MnGaF5 (C2/c) / r2SCAN+U / maximum phonon wavenumber: 679 cm^-1 / highest Γ-point LO phonon wavenumber: 679 cm^-1 / average phonon frequency: 274 cm^-1 / Debye temperature from the mean phonon frequency: 526 K / largest phonon DOS gap: 0 cm^-1 / ZPE: 51.0 meV/atom
RePCl9 (P-1) / r2SCAN+rVV10 / maximum phonon wavenumber: 662 cm^-1 / average phonon frequency: 215 cm^-1 / Debye temperature from the mean phonon frequency: 413 K / largest phonon DOS gap: 177 cm^-1 / ZPE: 40.0 meV/atom / heat capacity per unit mass at constant volume and 298 K: 0.454 J/(g K)
BaBOF3 (P21/c) / DFT-r2SCAN / maximum phonon wavenumber: 1236 cm^-1 / average phonon frequency: 413 cm^-1 / Debye temperature from the mean phonon frequency: 792 K / largest phonon DOS gap: 56 cm^-1 / ZPE: 76.8 meV/atom / heat capacity per unit mass at constant volume and 298 K: 0.485 J/(g K)
Hf3ZrO8 (I-42m) / DFT-r2SCAN / maximum phonon wavenumber: 730 cm^-1 / highest Γ-point LO phonon wavenumber: 730 cm^-1 / average phonon frequency: 360 cm^-1 / Debye temperature from the mean phonon frequency: 691 K / largest phonon DOS gap: 0 cm^-1 / ZPE: 67.0 meV/atom